r2SCAN+rVV10 predicts that Sr₂Ge₂Bi in P4/mbm has a G of 29.0 GPa, a modulus of elasticity in tension of 72.1 GPa, a lateral contraction ratio ν of 0.24, a mass density of 6.19 g/cm3, an inverse volume compressibility of 46.8 GPa and a universal anisotropy index (5G_V/GR + KV/KR − 6) of 0.13.